DFT results

| Compound | System | Theory | Remark | Result |
|---|---|---|---|---|
| Cl substituting for one Rh atom at a depth of 4.3 Å in Al/Rh-terminated RhAl(110) | - | BEEF-vdW on rescaled rev-vdW-DF2 geometries | the same calculation in rev-vdW-DF2 missed its lab check on pure metals | E_f(Cl_Rh) vs. HCl(g) − 0.5 H₂(g) and solid Rh 5.59 eV |
| Pt-doped stepped Ir(211) (one dopant atom on the Ir site 4.6 Å below the surface) | - | r2SCAN+rVV10 on rescaled rev-vdW-DF2 geometries | the same calculation in rev-vdW-DF2 missed its lab check on pure metals | reaction energy ΔE for host + Pt(s) → Pt-substituted host + Ir(s) 0.27 eV |
| Cl in place of one Si atom 0.6 Å below the Co/Si-terminated CoSi(100) surface | Cl relaxes off the site | rev-vdW-DF2 | this method missed its lab check on pure metals; the clean slab may be magnetic | E_f(Cl_Si) vs. HCl(g) − 0.5 H₂(g) and solid Si 1.19 eV |
| Zn_Ir in IrAl(110) (Al/Ir-terminated, site depth 0.3 Å) | - | RPBE on rescaled rev-vdW-DF2 geometries | the same calculation in rev-vdW-DF2 missed its lab check on pure metals | reaction energy ΔE for host + Zn(s) → Zn-substituted host + Ir(s) 0.61 eV; segregation energy E_seg with respect to the same type of site at a depth of 4.4 Å (negative if this site is favoured) -1.36 eV |
| B-doped stepped Ru(101̄5) (one dopant atom on the Ru site 0.8 Å below the surface) | - | rev-vdW-DF2 | this method missed its lab check on pure metals | E_form(B_Ru) with respect to BH₃(g) − 3/2 H₂(g) and solid Ru -0.45 eV; segregation energy E_seg with respect to the same type of site at a depth of 3.9 Å (negative if this site is favoured) -1.33 eV |
| one Ru atom replacing one Si atom 5.6 Å under the Si-terminated (021) face of ZrSi₂ | axes c < a < b, Ru relaxes off the site | RPBE on rescaled rev-vdW-DF2 geometries | the same calculation in rev-vdW-DF2 missed its lab check on pure metals | reaction energy ΔE for host + Ru(s) → Ru-substituted host + Si(s) 1.51 eV |
| S in place of one Cu atom in the top plane of the Cu(111) surface | - | BEEF-vdW on rescaled rev-vdW-DF2 geometries | the same calculation in rev-vdW-DF2 missed its lab check on pure metals | substitution energy of S for Cu (S referenced to gas-phase H₂S minus H₂, Cu to solid Cu) -0.46 eV; segregation energy E_seg with respect to the same type of site at a depth of 4.1 Å (negative if this site is favoured) -1.21 eV |
| S_Pt in the outermost atomic layer of Pt(111) | structural relaxation displaces sulfur from the site | BEEF-vdW on rescaled rev-vdW-DF2 geometries | the same calculation in rev-vdW-DF2 missed its lab check on pure metals; metastable, as the impurity lies lower away from the site | substitution energy of S for Pt (S referenced to gas-phase H₂S minus H₂, Pt to solid Pt) -0.40 eV; segregation energy E_seg with respect to the same type of site at a depth of 4.6 Å (negative if this site is favoured) -1.34 eV |